First-principles data

SbO(PO₄) [C2/c] was studied in r2SCAN, where its D_calc equals 4.43 g/cc, its energy relative to competing phases equals -104 meV atom⁻¹ and its crystal binding energy relative to isolated atoms equals 4.78 eV/atom.
Cu16Al16SnTe15S16 [P1] was studied in B3LYP, where its atomic volume equals 24 Å³/atom.
Within r2SCAN, the (102) facet of SrCa₂SiO₅ [P2₁/c] is found to have a r2SCAN molecular adsorption energy of CH₄ of -0.24 eV.
Within r2SCAN+rVV10, the (320) facet of CdBeTe₂ [Pca2₁] is found to have a surface formation energy of 0.4 J m-2.